Calculated properties

polar orthorhombic (Pca21) HfO2 with Al on 9.38% of the cation sites and V on 9.38% of the cation sites, stress-free, one quasi-random Hf26Al3V3O64 cell, single domain, axis 1 the long one and 3 along the polarization as counted from fluorite | r²SCAN+rVV10 | clamped-ion elastic constant C33 460 GPa